Computed values

We ran r2SCAN on r2SCAN+rVV10 geometries on a surface Cu atom (bonded to 9 Cu, and to Mo of the adsorbate; 0.2 Å below the adsorbate-free surface's top heavy atom) beside intact adsorbed MoCl5 on bare Cu(111) (coverage 1.14 per nm²) (remark: may include a change of magnetic state) and found that its Bader charge of Cu (with the core hole, counting its charge) is 0.39 e.